DFT results

## α-cristobalite SiO2(101) with 4.9 Q³ silanols/nm², C atom (in C8H18MoN2; bonded to 3 H and C; one of 6 alike) of the adsorbed product of the step O-Mo(NtBu)2(NMe2)* + H → O-Mo(NtBu)2* + HNMe2 (earlier: Mo(NtBu)2(NMe2)2 binds at O-H and loses NMe2 as HNMe2), coverage 0.61 × 10¹⁴ cm⁻²
r2SCAN ΔSCF on r2SCAN+rVV10 geometries results
remark: its lab check passed, but had no case like this; the product may have lower forms
C 1s XPS binding energy referred to the vacuum level of the surface before adsorption and calibrated to a single measured peak: 290.03 eV

## (110) surface of molybdenum with a 2×1 superstructure of oxygen in threefold hollows at half-monolayer coverage, C atom (in C11H13Hf; bonded to 3 H and Hf) of reacted HfCp2Me2 (split into C11H13Hf (on O) and CH3 (on Mo)), coverage 0.89 × 10¹⁴ cm⁻²
PBEsol ΔSCF on r2SCAN+rVV10 geometries results
remark: its lab check passed, but had no case like this; other products may be lower
C 1s core-level binding energy relative to EF (calibrated against one experimental peak): 282.79 eV

## bare Si(100), with buckled dimers (p(2×2)), C atom (in C9H24HfN3; bonded to 3 H and N; one of 3 alike) of the adsorbed product of the step Hf(NEtMe)4 → Hf(NEtMe)3* + NEtMe*, coverage 0.85 per nm²
HSE06 ΔSCF on r2SCAN+rVV10 geometries results
remark: its lab check passed, but had no case like this; the product may have lower forms
C 1s XPS binding energy referred to the vacuum level of the surface before adsorption and calibrated to a single measured peak: 290.98 eV

## pristine am-InGaZnO4 surface, C atom (bonded to 3 H and N; one of 2 alike) of intact adsorbed SiMe3(NMe2), coverage 0.86 × 10¹⁴ cm⁻²
r2SCAN ΔSCF on r2SCAN+rVV10 geometries results
remark: its lab check passed, but had no case like this; one small patch, and a learned potential made the glass
C 1s XPS binding energy referred to the vacuum level of the surface before adsorption and calibrated to a single measured peak: 291.55 eV

## clean α-Al2O3(0001), C atom (bonded to 3 H and C; C-C 1.52 Å; one of 3 alike) of intact adsorbed W(NtBu)2(NMe2)2, coverage 0.73 × 10¹⁴ cm⁻²
r2SCAN ΔSCF on r2SCAN+rVV10 geometries results
remark: its lab check passed, but had no case like this
C 1s XPS binding energy referred to the vacuum level of the surface before adsorption and calibrated to a single measured peak: 290.15 eV

## bare RuAl(110), C atom (bonded to H and 2 C; one of 2 alike) of intact adsorbed Pt(MeCp)Me3, coverage 1.00 per nm²
RPBE ΔSCF on r2SCAN+rVV10 geometries results
remark: its lab check passed, but had no case like this; partly dissociated, with a bond stretched by over 18%; at best metastable, as a reacted form is lower
C 1s core-level binding energy relative to EF (calibrated against one experimental peak): 283.55 eV

## clean W(110), C atom (in C10H10Hf; bonded to H, 2 C and Hf, and to W of the surface) of reacted HfCp2Me2 (split into C10H10Hf (on W) and 2 × CH3 (on W)), coverage 0.88 × 10¹⁴ cm⁻²
RPBE ΔSCF on r2SCAN+rVV10 geometries results
remark: its lab check passed, but had no case like this; other products may be lower
C 1s core-level binding energy relative to EF (calibrated against one experimental peak): 284.63 eV

## bare AlN(10-10) surface, C atom (bonded to 2 C and O) of intact adsorbed acetylacetone (enol), coverage 1.08 × 10¹⁴ cm⁻²
r2SCAN ΔSCF on r2SCAN+rVV10 geometries results
remark: its lab check passed, but had no case like this; at best metastable, as a reacted form is lower
C 1s XPS binding energy referred to the vacuum level of the surface before adsorption and calibrated to a single measured peak: 290.99 eV

## gaseous methylsilane (SiH3Me), C atom (bonded to 3 H and Si), isolated gas-phase molecule
HSE06 ΔSCF on r2SCAN+rVV10 geometries results
EB(C 1s) (E_vac = 0, calibrated to one experimental line): 290.43 eV
carbon 1s core-electron binding energy shift (ΔCEBE) from C bonded to 4 H in gaseous CH4: -0.41 eV

## Ir(111) surface with a 1/4 ML (2×2) oxygen overlayer in fcc hollow sites, C atom (bonded to O and Co, and to O of the surface) of intact adsorbed CoCp(CO)2, coverage 0.98 × 10¹⁴ cm⁻²
RPBE ΔSCF on r2SCAN+rVV10 geometries results
remark: its lab check passed, but had no case like this; partly dissociated, with a bond stretched by over 18%; at best metastable, as a reacted form is lower; a bond of the surface opens
C 1s core-level binding energy relative to EF (calibrated against one experimental peak): 286.14 eV

## bare Ru(0001), C atom (in C8H20N2Si; bonded to N and 3 C; C-N 1.51 Å, C-C 1.52 to 1.53 Å) of reacted SiH2(NHtBu)2 (split into C8H21N2Si (on Ru) and H (on Ru)), coverage 0.63 per nm²
RPBE ΔSCF on r2SCAN+rVV10 geometries results
remark: its lab check passed, but had no case like this; other products may be lower
C 1s core-level binding energy relative to EF (calibrated against one experimental peak): 286.03 eV

## gaseous butanethiol (BuSH), C atom (bonded to 2 H and 2 C; the higher in binding energy of 2 such), isolated gas-phase molecule
r2SCAN ΔSCF on r2SCAN+rVV10 geometries results
EB(C 1s) (E_vac = 0, calibrated to one experimental line): 290.70 eV
carbon 1s core-electron binding energy shift (ΔCEBE) from C bonded to 4 H in gaseous CH4: -0.15 eV
initial-state contribution to the C 1s core-level shift relative to C bonded to 4 H in gas-phase CH4: 0.67 eV
screening term in ΔEB(C 1s) relative to C bound to 4 H in CH4(g): -0.82 eV